PET-OMAD-S (machine-learned potential) run on Ga₅AlN₆ [Cm] finished: cell volume per atom = 11.2 A^3/atom
optB88-vdW run on PdHgPb₄ [I422] finished: cell volume per atom = 27.2 A^3/atom
GGA-PBEsol run on CdHgZn₂Se₄ [P3m1], P3m1 atomic arrangement with 10% mixed pairs finished: cell volume per atom = 25.4 A^3/atom
GGA-PBEsol run on K₄Ag₂AsBi [Amm2], -1.5% (001) biaxial strain finished: cell volume per atom = 31.3 A^3/atom